Calculated properties

DFT (r2SCAN) run on La2IrGa12 (P4/nbm) finished: density of states at the Fermi level with spin-orbit coupling = 0.21 per eV per atom
DFT (r2SCAN) run on CaPdPtIn₂ (#129) finished: density of states at the Fermi level with spin-orbit coupling = 0.43 per eV per atom
DFT (r2SCAN) run on Ba6IrCu2 (Pnnm) finished: density of states at the Fermi level with spin-orbit coupling = 0.54 per eV per atom
DFT (r2SCAN) run on Sc₄PdTe (#62) finished: density of states at the Fermi level with spin-orbit coupling = 0.77 per eV per atom
DFT (r2SCAN) run on SrGa2Sn4 (Cmmm) finished: density of states at the Fermi level with spin-orbit coupling = 0.39 per eV per atom
r²SCAN+rVV10 run on SrHfBi₂ (#166) finished: density of states at the Fermi level with spin-orbit coupling = 0.23 per eV per atom
DFT (r2SCAN) run on Cr₄Rh₄Pt₅ (#87) finished: density of states at the Fermi level with spin-orbit coupling = 0.93 per eV per atom, atomisation energy per atom including spin-orbit effects = 4.93 eV atom⁻¹
DFT (r2SCAN) run on KNiNp₂S₄ (#63) finished: density of states at the Fermi level with spin-orbit coupling = 0.41 per eV per atom